1. dissociative ionization of gaseous NiO by electron impact to give Ni + O⁺ + 2 e⁻: B2GP-PLYP-D3(BJ)//ωB97X-D3(BJ) (remark: not checked against measurements; the double hybrid and the other functionals disagree; spin-contaminated) thermochemical threshold Eth(0 K) 16.32 eV
2. gas-phase dissociative electron attachment e⁻ + IrMeF2 → IrMeF + F⁻: B2GP-PLYP-D3(BJ)//ωB97X-D3(BJ) (remark: not checked against measurements; a ground state's spin is unsure) thermochemical threshold Eth(0 K) 1.14 eV
3. the gas-phase ion-pair formation e⁻ + RuH2(CO) → RuH2⁻ + CO⁺ + e⁻: ωB97M-V//ωB97X-D3(BJ) (remark: not checked against measurements) thermochemical threshold Eth(0 K) 15.35 eV
4. MoBr₄⁻ + O dissociation channel of electron attachment to an isolated MoOBr₄ molecule: r2SCAN-D4//ωB97X-D3(BJ) (remark: not checked against measurements) thermochemical threshold Eth(0 K) 2.25 eV
5. gas-phase dissociative ionization e⁻ + MoEtCl3 → MoCl3⁺ + C2H5 + 2 e⁻: ωB97M-V//ωB97X-D3(BJ) (remark: not checked against measurements) thermochemical threshold Eth(0 K) 11.23 eV
6. gas-phase dissociative ionization e⁻ + Ir(MeCp)(C2H4)2 → Ir(MeCp)(C2H4)⁺ + C2H4 + 2 e⁻: r2SCAN-D4//ωB97X-D3(BJ) (remark: not checked against measurements) thermochemical threshold Eth(0 K) 8.79 eV
7. the gas-phase dissociative ionization e⁻ + AlH2(iPr) → AlH(iPr)⁺ + H + 2 e⁻: ωB97M-V//ωB97X-D3(BJ) (remark: not checked against measurements) thermochemical threshold Eth(0 K) 9.94 eV
8. gas-phase dissociative ionization e⁻ + GeCl4(PMe3) → GeCl4 + PMe3⁺ + 2 e⁻: ωB97M-V//ωB97X-D3(BJ) (remark: not checked against measurements) thermochemical threshold Eth(0 K) 8.14 eV